Relaxed structures from a DFT study of interstitial Mn at the 90° Shockley partial in Si (Fd-3m)

They can include metastable forms and reference structures, such as a clean host or a free molecule. Learned potentials proposed many of the starting structures, and made any amorphous part.

The defect in the dipole's cell (MnSi576, charge +1, net moment 4 μB), relaxed in r2SCAN:
577
Lattice="18.8433 -18.9121 -0.0004 21.0148 18.9121 -0.0003 0 0 15.3992" pbc="T T T"
Si 16.465 -12.989 0.042
Si 23.089 -12.998 0.048
Si 18.678 -12.209 0.039
Si 25.261 -12.164 0.042
Si 18.635 -9.851 0.001
Si 11.953 -9.817 0.028
Si 14.188 -9.03 -0.002
Si 7.476 -6.657 0.048
Si 9.706 -5.788 0.046
Si 30.861 3.494 0.029
Si 30.784 5.872 0.031
Si 33.003 6.711 0.038
Si 26.264 9.048 0
Si 28.5 9.856 0.029
Si 15.161 12.179 0.024
Si 21.755 12.205 0.032
Si 17.338 13.003 0.03
Si 23.97 12.99 0.043
Si 21.014 -16.157 0.096
Si 16.57 -15.349 0.078
Si 9.694 -3.373 0.068
Si 5.067 -2.754 0.104
Si 31.73 -2.797 0.052
Si 25.913 -0.536 0.144
Si 35.374 2.765 0.083
Si 8.652 2.893 0.131
Si 4.347 3.562 0.101
Si 17.241 15.356 0.074
Si 23.872 15.351 0.084
Si 19.419 16.16 0.084
Si 31.479 -0.433 0.181
Si 37.953 -0.394 0.171
Si 2.486 0.397 0.183
Si 35.696 0.407 0.211
Si 4.742 -0.398 0.256
Si 9.094 0.615 0.535
Si 27.985 -0.679 1.388
Si 11.362 0.628 1.431
Si 15.739 -0.396 1.702
Si 13.144 -3.473 1.83
Si 28.516 -2.923 1.808
Si 15.443 -2.742 1.83
Si 22.334 -0.404 1.818
Si 18 0.394 1.773
Si 24.559 0.386 1.812
Si 18.289 2.742 1.825
Si 24.985 2.713 1.844
Si 11.781 2.909 1.79
Si 27.312 3.429 1.813
Si 20.528 3.545 1.843
Si 13.995 3.598 1.809
Si 14.056 5.937 1.847
Si 21.932 -9.872 1.927
Si 15.298 -9.836 1.929
Si 28.52 -9.8 1.872
Si 17.528 -9.059 1.922
Si 24.125 -9.079 1.921
Si 30.725 -6.778 1.857
Si 17.55 -6.697 1.885
Si 24.121 -6.748 1.891
Si 26.323 -6.018 1.88
Si 13.084 -5.853 1.882
Si 19.78 -5.914 1.883
Si 32.891 -5.939 1.933
Si 26.349 -3.709 1.858
Si 19.874 -3.555 1.852
Si 22.103 -2.758 1.853
Si 27.361 5.827 1.87
Si 20.635 5.904 1.874
Si 29.612 6.63 1.949
Si 16.261 6.706 1.869
Si 22.871 6.689 1.884
Si 9.69 6.796 1.866
Si 16.279 9.052 1.902
Si 22.903 9.054 1.916
Si 11.9 9.815 1.865
Si 25.134 9.837 1.928
Si 18.477 9.853 1.914
Si 18.439 12.208 1.949
Si 17.701 -16.149 2.011
Si 19.897 -15.36 2.013
Si 13.107 -13.004 1.974
Si 19.786 -13.007 1.971
Si 15.332 -12.206 1.963
Si 21.982 -12.22 1.968
Si 10.82 -9.022 1.955
Si 10.827 -6.619 1.96
Si 6.319 -5.891 1.978
Si 32.819 -3.592 1.973
Si 6.245 -3.518 2.016
Si 34.969 -2.753 1.998
Si 8.466 -2.652 2.029
Si 31.979 2.699 2.009
Si 5.445 2.762 2.036
Si 34.204 3.538 2.001
Si 7.573 3.655 2.044
Si 7.512 5.986 1.974
Si 29.614 9.034 1.955
Si 25.109 12.209 1.962
Si 20.638 12.998 1.961
Si 20.533 15.354 2.001
Si 22.732 16.144 2.015
Si 1.415 -0.407 2.1
Si 34.551 -0.413 2.122
Si 39.022 0.405 2.088
Si 5.81 0.416 2.206
Si 32.23 0.339 2.253
Si 8.09 -0.315 2.393
Si 12.376 -0.305 3.426
Si 27.783 0.331 3.514
Si 14.668 0.407 3.604
Si 29.611 -3.731 3.73
Si 12.023 -2.646 3.747
Si 19.049 -0.405 3.719
Si 25.556 -0.41 3.748
Si 21.29 0.405 3.745
Si 15.001 2.75 3.727
Si 10.781 3.757 3.74
Si 14.169 -9.051 3.85
Si 20.847 -9.065 3.847
Si 27.423 -9.074 3.809
Si 27.416 -6.76 3.8
Si 14.192 -6.67 3.813
Si 20.864 -6.708 3.814
Si 29.622 -6.042 3.764
Si 16.444 -5.907 3.805
Si 23.074 -5.914 3.81
Si 23.16 -3.56 3.783
Si 16.537 -3.544 3.765
Si 18.794 -2.758 3.772
Si 25.37 -2.774 3.761
Si 28.37 2.639 3.765
Si 21.611 2.752 3.766
Si 17.224 3.539 3.754
Si 23.879 3.539 3.767
Si 17.327 5.896 3.789
Si 23.98 5.901 3.804
Si 10.785 6.062 3.779
Si 13.002 6.744 3.776
Si 19.543 6.696 3.802
Si 26.239 6.654 3.803
Si 26.264 9.041 3.844
Si 13 9.066 3.791
Si 19.573 9.055 3.834
Si 21.789 9.843 3.845
Si 15.192 9.853 3.823
Si 21.013 -16.161 3.945
Si 16.563 -15.353 3.928
Si 16.462 -12.994 3.893
Si 23.086 -13.004 3.899
Si 18.675 -12.211 3.89
Si 25.259 -12.172 3.895
Si 11.929 -9.851 3.879
Si 18.634 -9.852 3.853
Si 25.223 -9.841 3.85
Si 7.476 -6.658 3.898
Si 9.705 -5.788 3.896
Si 9.695 -3.373 3.918
Si 31.743 -2.868 3.929
Si 35.366 2.759 3.934
Si 30.718 3.373 3.899
Si 30.716 5.791 3.888
Si 32.951 6.661 3.892
Si 28.498 9.855 3.878
Si 15.153 12.193 3.853
Si 21.755 12.204 3.88
Si 17.334 13.004 3.875
Si 23.971 12.989 3.892
Si 23.872 15.35 3.932
Si 17.23 15.357 3.917
Si 19.41 16.157 3.928
Si 5.068 -2.755 3.953
Si 37.919 -0.4 3.997
Si 2.486 0.394 4.03
Si 35.645 0.396 4.03
Si 8.655 2.893 3.981
Si 4.346 3.558 3.951
Si 4.743 -0.399 4.105
Si 31.252 -0.593 4.273
Si 9.099 0.615 4.384
Si 29.001 -0.633 5.228
Si 11.367 0.629 5.282
Si 28.617 -2.909 5.643
Si 15.733 -0.396 5.561
Si 17.989 0.396 5.638
Si 11.783 2.91 5.641
Si 28.523 -9.811 5.729
Si 30.725 -6.78 5.699
Si 17.548 -6.699 5.736
Si 24.152 -6.711 5.734
Si 13.082 -5.855 5.733
Si 19.778 -5.912 5.734
Si 26.356 -5.943 5.713
Si 19.875 -3.554 5.703
Si 26.407 -3.606 5.68
Si 13.142 -3.474 5.681
Si 22.104 -2.752 5.704
Si 15.44 -2.742 5.683
Si 22.336 -0.399 5.678
Si 24.564 0.408 5.673
Si 18.287 2.744 5.679
Si 24.957 2.745 5.701
Si 20.525 3.547 5.694
Si 27.26 3.485 5.693
Si 13.998 3.598 5.661
Si 14.057 5.938 5.697
Si 20.635 5.906 5.725
Si 27.338 5.862 5.738
Si 16.262 6.709 5.716
Si 22.869 6.694 5.733
Si 9.692 6.787 5.72
Si 16.278 9.056 5.744
Si 11.9 9.814 5.713
Si 13.097 -13.017 5.819
Si 19.791 -13.002 5.819
Si 15.323 -12.212 5.81
Si 21.988 -12.209 5.817
Si 21.944 -9.856 5.776
Si 15.293 -9.842 5.778
Si 17.524 -9.061 5.772
Si 24.14 -9.053 5.769
Si 10.815 -9.026 5.805
Si 10.825 -6.621 5.809
Si 32.905 -5.974 5.791
Si 6.319 -5.891 5.827
Si 32.841 -3.643 5.837
Si 31.963 2.662 5.845
Si 34.186 3.525 5.844
Si 7.513 5.983 5.824
Si 29.597 6.629 5.802
Si 29.611 9.033 5.804
Si 22.902 9.057 5.766
Si 25.135 9.833 5.775
Si 18.478 9.851 5.762
Si 18.437 12.206 5.795
Si 25.11 12.206 5.81
Si 20.637 12.996 5.808
Si 20.531 15.353 5.846
Si 17.702 -16.148 5.857
Si 19.899 -15.357 5.861
Si 6.246 -3.519 5.865
Si 34.976 -2.761 5.851
Si 8.466 -2.653 5.878
Si 1.405 -0.41 5.939
Si 39.005 0.401 5.917
Si 5.446 2.761 5.885
Si 7.574 3.653 5.893
Si 22.73 16.142 5.861
Si 34.599 -0.415 5.99
Si 32.311 0.316 6.131
Si 5.815 0.415 6.052
Si 8.093 -0.315 6.241
Si 12.375 -0.304 7.282
Si 28.034 0.311 7.258
Si 25.745 -0.41 7.491
Si 14.669 0.408 7.463
Si 27.42 -6.737 7.638
Si 29.637 -6.055 7.621
Si 29.643 -3.75 7.583
Si 16.54 -3.542 7.616
Si 23.189 -3.543 7.621
Si 18.798 -2.755 7.623
Si 25.41 -2.752 7.599
Si 12.021 -2.646 7.597
Si 19.057 -0.403 7.577
Si 21.302 0.408 7.605
Si 28.409 2.648 7.59
Si 15.003 2.752 7.581
Si 21.604 2.756 7.623
Si 17.227 3.542 7.609
Si 23.864 3.554 7.624
Si 10.779 3.754 7.592
Si 17.327 5.9 7.64
Si 10.785 6.058 7.633
Si 13.001 6.744 7.626
Si 13 9.066 7.641
Si 16.464 -12.991 7.738
Si 23.09 -12.999 7.746
Si 18.678 -12.206 7.737
Si 25.261 -12.167 7.742
Si 11.932 -9.847 7.727
Si 18.639 -9.847 7.7
Si 25.227 -9.834 7.697
Si 20.853 -9.057 7.695
Si 27.422 -9.057 7.652
Si 14.171 -9.049 7.699
Si 7.475 -6.657 7.748
Si 14.193 -6.668 7.662
Si 20.878 -6.699 7.66
Si 16.446 -5.905 7.655
Si 23.092 -5.899 7.654
Si 9.704 -5.788 7.746
Si 30.738 3.384 7.739
Si 30.727 5.799 7.732
Si 23.972 5.913 7.661
Si 19.545 6.694 7.656
Si 26.227 6.674 7.667
Si 32.957 6.667 7.738
Si 19.573 9.053 7.685
Si 26.259 9.053 7.703
Si 15.198 9.836 7.676
Si 21.79 9.841 7.698
Si 28.496 9.857 7.728
Si 15.166 12.169 7.709
Si 21.755 12.202 7.729
Si 17.34 12.998 7.725
Si 23.972 12.984 7.741
Si 21.018 -16.158 7.79
Si 16.566 -15.35 7.773
Si 9.694 -3.373 7.769
Si 31.776 -2.894 7.786
Si 5.067 -2.755 7.8
Si 35.37 2.758 7.775
Si 8.653 2.893 7.831
Si 4.349 3.561 7.798
Si 23.873 15.346 7.78
Si 17.242 15.351 7.765
Si 19.42 16.155 7.777
Si 4.745 -0.399 7.946
Si 37.949 -0.398 7.852
Si 2.492 0.396 7.864
Si 35.689 0.4 7.886
Si 31.341 -0.612 8.142
Si 9.092 0.615 8.235
Si 29.087 -0.635 9.091
Si 11.358 0.627 9.133
Si 15.744 -0.396 9.417
Si 24.698 0.411 9.436
Si 26.429 -3.59 9.526
Si 13.143 -3.473 9.531
Si 19.894 -3.546 9.547
Si 28.645 -2.904 9.489
Si 15.442 -2.741 9.533
Si 22.131 -2.743 9.543
Si 22.431 -0.396 9.499
Si 18.009 0.395 9.498
Si 18.291 2.745 9.536
Si 24.988 2.75 9.531
Si 11.781 2.908 9.492
Si 27.287 3.478 9.525
Si 13.993 3.602 9.511
Si 14.054 5.942 9.549
Si 15.3 -9.835 9.626
Si 21.951 -9.849 9.624
Si 28.521 -9.8 9.575
Si 17.531 -9.055 9.62
Si 24.146 -9.045 9.617
Si 30.735 -6.784 9.558
Si 17.558 -6.693 9.583
Si 24.163 -6.702 9.581
Si 32.919 -5.99 9.644
Si 13.083 -5.853 9.582
Si 19.79 -5.905 9.58
Si 26.367 -5.93 9.56
Si 20.533 3.543 9.558
Si 20.636 5.903 9.583
Si 27.354 5.858 9.582
Si 29.608 6.635 9.646
Si 16.261 6.708 9.569
Si 22.871 6.691 9.595
Si 9.689 6.796 9.568
Si 16.28 9.053 9.602
Si 22.901 9.055 9.624
Si 11.903 9.812 9.567
Si 18.479 9.85 9.613
Si 25.135 9.833 9.636
Si 18.442 12.203 9.645
Si 17.715 -16.143 9.7
Si 19.908 -15.351 9.707
Si 13.106 -13.008 9.665
Si 19.797 -12.996 9.666
Si 15.332 -12.205 9.658
Si 21.993 -12.203 9.664
Si 10.818 -9.021 9.653
Si 10.826 -6.618 9.659
Si 6.317 -5.89 9.678
Si 32.869 -3.663 9.69
Si 6.243 -3.518 9.715
Si 34.997 -2.765 9.702
Si 8.463 -2.652 9.728
Si 31.985 2.67 9.685
Si 5.443 2.762 9.735
Si 34.205 3.534 9.689
Si 7.572 3.655 9.743
Si 7.512 5.986 9.674
Si 29.615 9.038 9.652
Si 25.108 12.207 9.667
Si 20.641 12.994 9.658
Si 20.538 15.35 9.695
Si 22.735 16.142 9.709
Si 1.434 -0.407 9.781
Si 34.654 -0.414 9.841
Si 39.054 0.411 9.754
Si 5.804 0.415 9.903
Si 32.379 0.33 9.976
Si 8.085 -0.315 10.092
Si 12.369 -0.305 11.127
Si 28.101 0.318 11.123
Si 25.785 -0.408 11.325
Si 14.659 0.409 11.306
Si 29.654 -3.739 11.44
Si 12.02 -2.646 11.446
Si 19.11 -0.406 11.424
Si 21.392 0.394 11.448
Si 28.451 2.664 11.433
Si 14.998 2.752 11.428
Si 10.777 3.757 11.44
Si 18.646 -9.84 11.549
Si 25.228 -9.83 11.546
Si 20.86 -9.052 11.544
Si 14.177 -9.042 11.547
Si 27.423 -9.05 11.503
Si 14.198 -6.663 11.51
Si 20.884 -6.694 11.508
Si 27.422 -6.728 11.49
Si 29.641 -6.046 11.475
Si 16.452 -5.901 11.502
Si 23.1 -5.896 11.502
Si 16.547 -3.538 11.462
Si 23.199 -3.539 11.467
Si 18.81 -2.755 11.467
Si 25.423 -2.749 11.452
Si 21.634 2.748 11.48
Si 17.221 3.543 11.457
Si 23.904 3.527 11.474
Si 17.324 5.9 11.492
Si 23.986 5.895 11.516
Si 10.783 6.061 11.48
Si 26.244 6.648 11.522
Si 12.999 6.748 11.479
Si 19.541 6.698 11.506
Si 12.999 9.07 11.498
Si 19.571 9.057 11.537
Si 15.197 9.84 11.533
Si 21.788 9.845 11.55
Si 21.014 -16.157 11.643
Si 16.588 -15.339 11.618
Si 16.477 -12.981 11.586
Si 23.089 -12.997 11.597
Si 18.689 -12.199 11.585
Si 25.261 -12.164 11.592
Si 11.938 -9.839 11.575
Si 7.474 -6.655 11.597
Si 9.704 -5.787 11.595
Si 9.692 -3.372 11.618
Si 31.801 -2.906 11.626
Si 35.399 2.772 11.616
Si 30.778 3.405 11.584
Si 4.347 3.562 11.649
Si 30.74 5.815 11.577
Si 32.971 6.678 11.586
Si 26.267 9.039 11.559
Si 28.499 9.859 11.576
Si 15.166 12.175 11.573
Si 21.754 12.206 11.583
Si 17.346 12.993 11.576
Si 23.969 12.991 11.594
Si 17.252 15.343 11.618
Si 23.871 15.352 11.633
Si 19.428 16.154 11.626
Si 5.066 -2.753 11.653
Si 38.01 -0.393 11.681
Si 2.483 0.397 11.728
Si 35.786 0.422 11.697
Si 8.652 2.894 11.681
Si 4.74 -0.398 11.805
Si 31.446 -0.611 11.961
Si 9.09 0.615 12.084
Si 29.233 -0.648 12.956
Si 11.357 0.628 12.982
Si 15.74 -0.395 13.249
Si 28.64 -2.891 13.346
Si 24.72 0.348 13.341
Si 18.003 0.395 13.32
Si 11.778 2.909 13.34
Si 28.522 -9.8 13.423
Si 30.727 -6.766 13.421
Si 17.557 -6.691 13.432
Si 24.163 -6.698 13.434
Si 13.086 -5.851 13.43
Si 19.789 -5.911 13.429
Si 26.368 -5.917 13.412
Si 19.885 -3.553 13.396
Si 26.416 -3.572 13.395
Si 13.145 -3.472 13.378
Si 22.129 -2.781 13.4
Si 15.444 -2.74 13.378
Si 22.434 -0.441 13.397
Si 18.29 2.744 13.376
Si 25.006 2.726 13.408
Si 27.355 3.447 13.407
Si 20.53 3.546 13.394
Si 13.992 3.599 13.36
Si 14.054 5.938 13.398
Si 20.635 5.905 13.425
Si 16.259 6.708 13.421
Si 22.871 6.689 13.437
Si 9.69 6.796 13.416
Si 11.9 9.824 13.423
Si 13.127 -12.985 13.513
Si 19.794 -12.997 13.519
Si 15.348 -12.192 13.506
Si 21.992 -12.203 13.515
Si 15.307 -9.825 13.475
Si 21.95 -9.849 13.475
Si 17.535 -9.052 13.469
Si 10.824 -9.018 13.502
Si 24.147 -9.043 13.467
Si 10.828 -6.616 13.507
Si 32.912 -5.97 13.503
Si 6.318 -5.89 13.528
Si 34.998 -2.768 13.546
Si 32.04 2.71 13.516
Si 34.244 3.562 13.531
Si 27.371 5.856 13.458
Si 7.513 5.987 13.523
Si 29.628 6.642 13.499
Si 29.616 9.044 13.5
Si 16.279 9.053 13.455
Si 22.902 9.054 13.469
Si 25.134 9.836 13.48
Si 18.477 9.853 13.466
Si 18.44 12.207 13.502
Si 25.108 12.21 13.513
Si 20.639 12.999 13.512
Si 17.707 -16.143 13.558
Si 19.903 -15.353 13.561
Si 32.852 -3.637 13.563
Si 6.244 -3.518 13.566
Si 8.464 -2.652 13.579
Si 1.416 -0.405 13.649
Si 34.78 -0.404 13.629
Si 39.024 0.407 13.634
Mn 27.055 0.74 13.599
Si 5.444 2.763 13.585
Si 7.572 3.655 13.593
Si 20.535 15.355 13.552
Si 22.733 16.146 13.565
Si 32.582 0.392 13.712
Si 5.807 0.416 13.755
Si 8.086 -0.315 13.943
Si 12.374 -0.305 14.975
Si 19.068 -0.406 15.25
Si 29.276 0.346 15.16
Si 14.667 0.407 15.15
Si 27.425 -9.05 15.348
Si 27.419 -6.728 15.34
Si 29.631 -6.013 15.336
Si 29.612 -3.694 15.315
Si 23.159 -3.58 15.337
Si 16.545 -3.538 15.31
Si 18.804 -2.756 15.317
Si 25.368 -2.816 15.338
Si 12.023 -2.646 15.295
Si 21.321 0.404 15.283
Si 28.617 2.667 15.323
Si 15.001 2.75 15.276
Si 21.617 2.752 15.314
Si 17.224 3.54 15.303
Si 23.888 3.527 15.333
Si 10.777 3.757 15.29
Si 17.326 5.897 15.34
Si 10.783 6.061 15.329
Si 13 6.744 15.326
Si 13 9.066 15.344
Si 25.227 -9.83 15.396
Si 20.848 -9.067 15.396
Si 14.203 -6.655 15.361
Si 20.866 -6.713 15.361
Si 16.454 -5.898 15.352
Si 23.077 -5.927 15.359
Si 23.981 5.894 15.355
Si 19.542 6.696 15.353
Si 26.234 6.662 15.373
Si 19.572 9.055 15.386
Si 15.195 9.843 15.383
Si 21.788 9.844 15.397
